Computed values

- Sb2S (P-3m1): r2SCAN+rVV10 Bader partial charge averaged over Sb sites 0.43 e, Bader partial charge averaged over S sites -0.86 e
- Sb3As (Pmm2): r2SCAN+rVV10 Bader partial charge averaged over Sb sites 0.13 e, Bader partial charge averaged over As sites -0.39 e
- half-Heusler VRuSb (F-43m): r2SCAN Bader partial charge averaged over V sites 1.12 e, Bader partial charge averaged over Ru sites -1.10 e, Bader partial charge averaged over Sb sites -0.02 e
- LaRh4Ir2 (I4/mmm): r2SCAN Bader partial charge averaged over La sites 1.52 e, Bader partial charge averaged over Rh sites -0.21 e, Bader partial charge averaged over Ir sites -0.35 e
- Ba4SbTe2I (P2/m): r2SCAN+rVV10 Bader partial charge averaged over Ba sites 1.38 e, Bader partial charge averaged over Sb sites -1.85 e, Bader partial charge averaged over Te sites -1.42 e, Bader partial charge averaged over I sites -0.83 e
- La2Mg3Ag (Pmm2): r2SCAN Bader partial charge averaged over La sites 0.73 e, Bader partial charge averaged over Ag sites -1.67 e
- SrCaGe (Pnma): r2SCAN Bader partial charge averaged over Sr sites 1.30 e, Bader partial charge averaged over Ca sites 1.29 e, Bader partial charge averaged over Ge sites -2.58 e
- Ba2VI6 (P2_1/c): r2SCAN+U+rVV10 Bader partial charge averaged over Ba sites 1.52 e, Bader partial charge averaged over V sites 1.22 e, Bader partial charge averaged over I sites -0.71 e
- α-hafnium nitride bromide: r2SCAN+rVV10 Bader partial charge averaged over Hf sites 2.41 e, Bader partial charge averaged over N sites -1.76 e, Bader partial charge averaged over Br sites -0.66 e
- Pd4CuAu4 (I4/mmm): r2SCAN Bader partial charge averaged over Pd sites 0.02 e, Bader partial charge averaged over Cu sites 0.43 e, Bader partial charge averaged over Au sites -0.13 e
- Ni3ZnGa2 (P4/mmm): r2SCAN Bader partial charge averaged over Ni sites -0.31 e, Bader partial charge averaged over Zn sites 0.25 e, Bader partial charge averaged over Ga sites 0.35 e
- ScNi7 (Fm-3m): r2SCAN Bader partial charge averaged over Sc sites 1.44 e, Bader partial charge averaged over Ni sites -0.21 e
- L12 TaIr3 (Pm-3m): r2SCAN Bader partial charge averaged over Ta sites 1.80 e, Bader partial charge averaged over Ir sites -0.60 e
- Y3Zn4Sn2 (C2/m): r2SCAN Bader partial charge averaged over Y sites 1.62 e, Bader partial charge averaged over Zn sites -0.57 e, Bader partial charge averaged over Sn sites -1.29 e
- LiInMo2O8 (lithium indium double molybdate) (C2/c): r2SCAN Bader partial charge averaged over Li sites 0.92 e, Bader partial charge averaged over In sites 2.04 e, Bader partial charge averaged over Mo sites 2.83 e, Bader partial charge averaged over O sites -1.08 e
- ScO (scandium(II) oxide) (Pmmn): r2SCAN Bader partial charge averaged over Sc sites 1.47 e, Bader partial charge averaged over O sites -1.47 e